LuMnRu(101) surface (Imma, orthorhombic) / RPBE (remark: on (101)) / E$_{a}$(CO(g) dissociative adsorption, RPBE): 0.00 eV